Computed values

* monoclinic HfO₂, carbon incorporated on the oxygen sublattice, 3-coordinate O site, mean O–Hf bond length 2.08 Å, spin-only moments 0 μB (charge +4) and 1 μB (charge +3), charge +3 in a higher-lying local minimum: DFT-r2SCAN (remark: it has rearranged away from the named sites; such energies were too low in their lab check) vertical emission energy for radiative electron capture at charge state +4 1.39 eV, vertical photoionization energy for electron emission from charge state +3 3.88 eV
* beta-Si3N4 in P63/m, Ti on Si's site, net spin 1 μB at charge -1 and 2 μB at charge -2: DD-r²SCAN (remark: such values missed their lab check) vertical emission energy for radiative electron capture at charge state -1 0.27 eV, vertical photoionization energy for electron emission from charge state -2 1.87 eV, vertical emission energy for recombination of a valence band hole with the defect in charge state -2 5.09 eV, E_abs for hole photoemission to the valence band from q = -1 (vertical) 6.69 eV